Simulation summary

| Crystal | Symmetry | Method | Result |
|---|---|---|---|
| AgScNpSe4 | Imma, orthorhombic | r2SCAN+rVV10 | hole effective mass along a 1.4 m₀; c-axis hole effective mass 2.2 m₀; b-axis hole mass mh,b 3.3 m₀ |
| copper(I) tetrathiophosphate | I-42m, tetragonal | r2SCAN | in-plane (ab) hole effective mass 0.88 m₀; c-axis hole effective mass 0.76 m₀ |
| NaAlF5 | C2/c, monoclinic | r2SCAN | c-axis hole effective mass 4.3 m₀; effective hole mass mh along the reciprocal axis a* 17 m₀; b-axis hole mass mh,b 19 m₀ |
| Cs2IF | P4/nmm, tetragonal | r2SCAN+rVV10 | in-plane (ab) hole effective mass 3.1 m₀; c-axis hole effective mass 22 m₀ |
| Ag2MnGeS4 | I-42m, tetragonal | r2SCAN | in-plane (ab) hole effective mass 2.1 m₀; c-axis hole effective mass 2.0 m₀ |
| AlWO4 | Cmmm, orthorhombic | r2SCAN+U | c-axis hole effective mass 0.76 m₀; b-axis hole mass mh,b 13 m₀; hole effective mass along a 40 m₀ |
| C8H6S2 | P21/c, monoclinic | r2SCAN+rVV10 | hole mass 2° off the c-axis 2.5 m₀; b-axis hole mass mh,b 3.9 m₀; valence-band hole effective mass at an angle of 2° to the reciprocal axis a* 16 m₀ |
| Lu2ZrO5 | Cmcm, orthorhombic | r2SCAN | c-axis hole effective mass 1.4 m₀; b-axis hole mass mh,b 2.5 m₀; hole effective mass along a 2.6 m₀ |
| Pb2(HF2)(PF6)F2 | P-1, triclinic | r2SCAN+rVV10 | effective mass of holes at an angle of 7° to [110] 2.4 m₀; effective mass of holes at an angle of 15° to [1−10] 3.4 m₀; hole mass 8° off the c-axis 9.6 m₀ |
| C6H16N2S4W | P-1, triclinic | r2SCAN+rVV10 | effective hole mass along a direction 4° from the a axis 1.1 m₀; hole mass 6° off the c-axis 4.3 m₀ |
| SrGeV2O8 | C2/c | r2SCAN | b-axis hole mass mh,b 1.7 m₀; hole mass 9° off the c-axis 12 m₀; valence-band hole effective mass at an angle of 9° to the reciprocal axis a* 27 m₀ |
| scheelite-type lead tungsten oxide | I41/a, tetragonal | r2SCAN | in-plane (ab) hole effective mass 1.3 m₀; c-axis hole effective mass 3.6 m₀ |
| NH4HCO3 | Pccn | r2SCAN+rVV10 | c-axis hole effective mass 1.7 m₀; b-axis hole mass mh,b 30 m₀ |
| MgZn2WO6 | R3, rhombohedral | r2SCAN | in-plane (ab) hole effective mass 1.9 m₀; c-axis hole effective mass 5.7 m₀ |
| calcium ferrite-type magnesium aluminium oxide | Pnma, orthorhombic | r2SCAN | hole effective mass along a 1.9 m₀; b-axis hole mass mh,b 4.0 m₀; c-axis hole effective mass 12 m₀ |
| LiScPo2 | P-3m1, trigonal | r2SCAN+rVV10 | in-plane (ab) hole effective mass 0.20 m₀; c-axis hole effective mass 2.3 m₀ |
| C6H12N2NiO6 | P21, monoclinic | r2SCAN+U+rVV10 | effective hole mass along a direction 23° from the a axis 3.1 m₀; b-axis hole mass mh,b 10 m₀; effective mass of holes at an angle of 6° to [101] 15 m₀ |
| La4CuO7 | C2/m | r2SCAN | b-axis hole mass mh,b 0.26 m₀; effective hole mass along a direction 3° from the a axis 4.7 m₀ |
| C2H5ClN6PbS | P21/c | r2SCAN+rVV10 | b-axis hole mass mh,b 1.8 m₀; hole effective mass at 22° from the normal to the ab plane 12 m₀; effective mass of holes at an angle of 9° to [10−1] 15 m₀ |
| Bi2ZnSe4 | C2/m, monoclinic | r2SCAN+rVV10 | [10−1] hole mass 0.65 m₀; b-axis hole mass mh,b 0.81 m₀; effective mass of holes at an angle of 8° to [101] 1.1 m₀ |
| Na2Au2P2S6 | C2, monoclinic | r2SCAN | b-axis hole mass mh,b 0.42 m₀; effective hole mass along a direction 2° from the a axis 3.9 m₀; hole effective mass at 2° from the normal to the ab plane 9.5 m₀ |
| Li2CuP4O12 | P-1, triclinic | r2SCAN | effective mass of holes at an angle of 10° to [1−10] 1.6 m₀; valence-band hole effective mass at an angle of 22° to the reciprocal axis a* 16 m₀; hole effective mass at 4° from the normal to the ab plane 37 m₀ |
| WMoTe3Se | P-6m2 | r2SCAN+rVV10 | in-plane (ab) hole effective mass 0.57 m₀ |
| Ca2TaVO6 | P-1, triclinic | r2SCAN+U | c-axis hole effective mass 1.1 m₀ |